Computed values

[rev-vdW-DF2 with HSE06 band edges] 3C-SiC, Cu atom occupying a Si lattice site, with the pure elements as reservoirs (remark: not checked against measurements): ΔHf (EF = E_VBM + Eg/2) = 5.18 eV, equilibrium charge state for a mid-gap Fermi level = 0.00 e
[r²SCAN with HSE06 band edges] bixbyite In2O3 in Ia-3, interstitial Mg, with the pure elements as reservoirs (remark: a lower state may be missing; not checked against measurements): ΔHf (EF = E_VBM + Eg/2) = -3.24 eV, equilibrium charge state for a mid-gap Fermi level = 2 e